First-principles data

| formula | system | theory | remark | BDE(0 K) [eV] |
|---|---|---|---|---|
| gas-phase dissociation Mo(tBu)Cl5 → MoCl5 + tBu | - | B2GP-PLYP-D3(BJ)//ωB97X-D3(BJ) | not checked against measurements; the neutral has a lower form | 0.50 |
| gas-phase dissociation nPrCHO → CH3CH2CH2CO + H | parent molecule: butanal | CCSD(T)//ωB97X-D3(BJ) | not checked against measurements | 3.77 |
| gas-phase dissociation BCl3(thf) → BCl2(thf) + Cl | thf: tetrahydrofuran | PBE0-D3(BJ)//ωB97X-D3(BJ) | not checked against measurements | 4.89 |
| reaction Si2H4(g) → 2 SiH2(g) | parent molecule: disilene | ωB97M-V//ωB97X-D3(BJ) | not checked against measurements | 2.33 |
| gas-phase MoCl(OH) fragmentation yielding MoCl and OH | - | ωB97M-V//ωB97X-D3(BJ) | not checked against measurements | 4.03 |
| cleavage of the YHCl–Cl bond in gas-phase YHCl2 | - | B2GP-PLYP-D3(BJ)//ωB97X-D3(BJ) | not checked against measurements | 5.33 |
| gas-phase dissociation OtBu → tBu + O | parent molecule: tert-butoxyl radical | ωB97M-V//ωB97X-D3(BJ) | not checked against measurements | 3.97 |
| gas-phase dissociation NHiPr → NiPr + H | parent molecule: isopropylaminyl radical | B2GP-PLYP-D3(BJ)//ωB97X-D3(BJ) | not checked against measurements | 3.57 |
| the gas-phase dissociation SiCl2(OH2) → SiCl2 + H2O | - | B2GP-PLYP-D3(BJ)//ωB97X-D3(BJ) | not checked against measurements | 0.42 |
| gas-phase RuF3(OH) fragmentation yielding RuF3 and OH | - | ωB97M-V//ωB97X-D3(BJ) | not checked against measurements; a ground state's spin is unsure | 2.52 |
| gas-phase dissociation RuMeF2 → RuMeF + F | - | r2SCAN-D4//ωB97X-D3(BJ) | not checked against measurements | 4.95 |
| the gas-phase dissociation tBu-amd → (CH3)3CNCNC(CH3)3 + CH3 | parent molecule: the neutral radical of the N,N'-di-tert-butylacetamidinato ligand | PBE0-D3(BJ)//ωB97X-D3(BJ) | not checked against measurements | 0.68 |
| the gas-phase dissociation TeCl(OiPr) → Te(OiPr) + Cl | - | CCSD(T)//ωB97X-D3(BJ) | not checked against measurements | 2.72 |
| cleavage of the OsOCl–O bond in gas-phase OsO2Cl | - | PBE0-D3(BJ)//ωB97X-D3(BJ) | not checked against measurements; includes a large, rough spin-orbit shift | 5.90 |
| cleavage of the YH(NH2)–H bond in gas-phase YH2(NH2) | - | B2GP-PLYP-D3(BJ)//ωB97X-D3(BJ) | not checked against measurements | 2.96 |
| cleavage of the CrOCl(NH2)–O bond in gas-phase CrO2Cl(NH2) | - | ωB97M-V//ωB97X-D3(BJ) | not checked against measurements; unsure, as CCSD(T) disagrees; the double hybrid and the other functionals disagree | 3.91 |